Computed values

Crystal & Symmetry & Functional & Result \\
\hline
strontium hexafluorogermanate & R$\bar{3}$, no. 148 & r2SCAN & calculated density 3.79 g/cc; decomposition energy (negative if stable) 24 meV atom⁻¹ \\
HfZr$_{2}$GeO$_{8}$ & I$\bar{4}$2m, no. 121 & HSE06 & calculated minimum direct band gap 6.08 eV \\
SrZr$_{3}$N$_{4}$(01$\bar{1}$5) surface & R$\bar{3}$m, no. 166 & r2SCAN & electron work function 2.85 eV \\
BaThSbS & P4/nmm, no. 129 & r²SCAN+rVV10 & ΔH$_{f}$ -1.75 eV atom⁻¹ \\